| Compound | Case | Method | Remark | Result |
|---|---|---|---|---|
| bare Ir(111) | surface Ir atom (bonded to H and 9 Ir; 0.1 Å above the adsorbate-free surface's top heavy atom) beside intact adsorbed GaMe3, coverage 0.98 per nm² | RPBE ΔSCF on r²SCAN+rVV10 geometries | its lab check passed, but had no case like this; at best metastable, as a reacted form is lower | core-level Ir 4f7/2 binding energy (from the Fermi level, calibrated to one measured line) 60.52 eV; core-level Ir 4f7/2 binding-energy shift (relative to the substrate's own line) -0.29 eV |
| NF3 adsorbate on a clean TiO2(101) substrate (anatase phase) | non-dissociative adsorption, θ = 0.86 nm⁻² | r²SCAN+rVV10 | at best metastable, as a reacted form is lower in r2SCAN+rVV10 | deformation energy of the surface 0.02 eV; deformation energy of the adsorbate 0.02 eV; interaction energy of the deformed adsorbate and surface -0.48 eV; nonlocal dispersion term of the adsorption energy -0.19 eV; zero-point energy change on adsorption 0.04 eV; highest harmonic wavenumber of the adsorbate 1079 cm-1 |